When a neutral Ti-on-Co antisite in Ti2CoAl2 [I4mm] (relative to the pure elements, supercell of 25 atoms) is calculated with PBEsol, the formation energy is 1.81 eV.
When a neutral vacancy on the Ga sublattice (site 3 of 4) in Y2AgGa9 [P4/mmm] (relative to the pure elements, supercell of 24 atoms) is calculated with HSE06 (remark: doubtful: it includes the strain energy of another functional's geometry), the formation energy is 0.70 eV.
When a neutral vacancy on the As sublattice (site 2 of 4) in In5Ga2P3As4 [Cm] (relative to the pure elements, supercell of 42 atoms) is calculated with PBEsol (remark: doubtful), the formation energy is 2.04 eV.
We ran r²SCAN on a neutral vacancy on the F sublattice in LiRuF6 [P312] (relative to the pure elements, supercell of 24 atoms) and found that its formation energy is 3.68 eV.
When a neutral N interstitial defect in Y2RhGa6 [P-3] (relative to the pure elements, supercell of 27 atoms) is calculated with PBEsol, the formation energy is 0.16 eV.
When a neutral Sn-on-S antisite (site 8 of 8) in Hf2TiSnS8 [P3m1] (36-atom cell, from the pure elements) is calculated with r²SCAN+D3(BJ), the formation energy is 4.43 eV.
When a neutral Sn-on-Si antisite (site 1 of 3) in Sn7Ge6Si3 [Pm] (relative to the pure elements, supercell of 32 atoms) is calculated with HSE06 (remark: doubtful: it includes the strain energy of another functional's geometry), the formation energy is -0.15 eV.
We ran r²SCAN on a neutral vacancy on the Ti sublattice in Ti2Cr2C3N [R-3m] (relative to the pure elements, supercell of 32 atoms) (remark: doubtful: the cells may be in different spin or electronic states, so their differences needn't come from the stated change) and found that its formation energy is 2.93 eV.